SeO2 (No. 72)
functional: r2SCAN+rVV10
net magnetic moment μ: 0.0 μB per atom

CoP2O6 (No. 5)
functional: r2SCAN+U
remark: the magnetic order is undecided
net magnetic moment μ: 0.0 μB per atom